Computed values

HCl adsorbate on β-phase Si3N4(0001) with 6.0 F and 6.0 NH per nm² (coverage 0.67 per nm², intact) was studied in ωB97M-V//r²SCAN+rVV10 (remark: not checked against measurements), where its adsorption energy (negative if bound) equals -0.25 eV.

Within rev-vdW-DF2//r²SCAN+rVV10, AlMe2(OiPr) adsorbed on 4H-SiC(0001), with one OH on each top Si atom (coverage 1.02 per nm², intact) (remark: not checked against measurements; an idealized termination; counts from the monomer, though the vapour can be largely dimers) is found to have an adsorption energy (negative if bound) of -1.27 eV.

Pd(acac)2 adsorbed on bare Cu(111) (coverage 0.67 per nm², intact) was studied in rev-vdW-DF2 (remark: the same calculation in r2SCAN+rVV10 missed its lab check), where its adsorption energy (negative if bound) equals -1.47 eV.

BuPO3H2 adsorbed on dried amorphous SiO2, with strained, exposed Si and 1.4 free OH per nm² (coverage 0.69 per nm², intact) was studied in RPBE-D3//r²SCAN+rVV10 (remark: the same calculation in r2SCAN+rVV10 missed its lab check; one small patch, and a learned potential made the glass; the surface is metastable, as it has a lower form; at best metastable, as a reacted form is lower in r2SCAN+rVV10), where its adsorption energy (negative if bound) equals -2.09 eV.

GaMe3 adsorbed on bare monoclinic HfO2(-111) (coverage 0.76 per nm², intact) was studied in ωB97M-V//r²SCAN+rVV10 (remark: not checked against measurements), where its adsorption energy (negative if bound) equals -1.62 eV.

O2 on the Si-terminated C49-TiSi2(021) surface (a < c < b) was studied in optB88-vdW//rev-vdW-DF2 (remark: the same calculation in rev-vdW-DF2 missed its lab check; some starts fell apart, so it may be short-lived), where its adsorption energy (negative if bound) equals -2.88 eV and its formation energy (against H2O(g) and H2(g)) equals 1.89 eV.

Within optB88-vdW//rev-vdW-DF2, cyclo[C(CHCH2)CHCHCHCHCH](ads) on Mo(110) (remark: the same calculation in rev-vdW-DF2 missed its lab check) is found to have an adsorption energy (negative if bound) of -3.74 eV and a formation energy (against CH4(g) and H2(g)) of 5.04 eV.

NH3 on pristine rutile-type TiO2(110) (coverage 0.87 per nm², intact) was studied in rev-vdW-DF2//r²SCAN+rVV10 (remark: depends on the slab's thickness), where its adsorption energy (negative if bound) equals -1.28 eV.

adsorbed RuO4 on Ru(0001) with preadsorbed H at 11.8 atoms/nm² (1.02 nm² cell) was studied in r²SCAN+rVV10//rev-vdW-DF2 (remark: the same calculation in rev-vdW-DF2 missed its lab check on clean surfaces; it may split as it lands), where its adsorption energy (negative if bound) equals -4.12 eV.

hydroxylated α-Al2O3(0001) (15.3 bridging OH per nm²) with adsorbed CO (coverage 0.73 per nm², intact) was studied in ωB97M-V//r²SCAN+rVV10 (remark: not checked against measurements), where its adsorption energy (negative if bound) equals -0.21 eV.

SOCl2 adsorbed on a bare RuAl(110) slab (coverage 1.00 per nm², intact) was studied in r²SCAN+rVV10 (remark: this method missed its lab check; partly dissociated, with a bond stretched by over 18%; at best metastable, as a reacted form is lower in r2SCAN+rVV10), where its adsorption energy (negative if bound) equals -3.01 eV.

MeNH2 adsorbed on Si(100)-(2×1), with one H on each dimer atom (coverage 0.85 per nm², intact) was studied in r²SCAN+rVV10 (remark: not checked against measurements), where its adsorption energy (negative if bound) equals -0.29 eV.

Si(OEt)4 adsorbed on Si0.5Ge0.5(100)-(2×1), with one H on each dimer atom (coverage 0.82 per nm², intact) was studied in r²SCAN+rVV10 (remark: not checked against measurements; one random arrangement of the alloy), where its adsorption energy (negative if bound) equals -0.58 eV.

dicobalt hexacarbonyl tert-butylacetylene adsorbed on bare Co(0001) (coverage 0.68 per nm², intact) was studied in rev-vdW-DF2 (remark: the same calculation in r2SCAN+rVV10 missed its lab check), where its adsorption energy (negative if bound) equals -4.49 eV.

Within RPBE//rev-vdW-DF2, Sc(N(CH3)2)3 adsorbed on Sc/Si-terminated ScSi(010) (axes c < a < b) (remark: the same calculation in rev-vdW-DF2 missed its lab check; the program warned about an electronic state) is found to have an adsorption energy (negative if bound) of -1.70 eV and a formation energy (against Sc(s), CH4(g), NH3(g) and H2(g)) of 4.23 eV.

Within RPBE//rev-vdW-DF2, TiBr4* on Si-terminated TiSi(210) (cell axes b < c < a) (remark: the same calculation in rev-vdW-DF2 missed its lab check) is found to have an adsorption energy (negative if bound) of -0.67 eV and a formation energy (against Ti(s), HBr(g) and H2(g)) of -5.42 eV.